Compound; Symmetry; Theory; 1D u_rms(Li) at 298 K [Å]; 1D u_rms(Ca) at 298 K [Å]; 1D u_rms(N) at 298 K [Å]
LiCaN; Pnma; DFT (r2SCAN); 0.108; 0.080; 0.086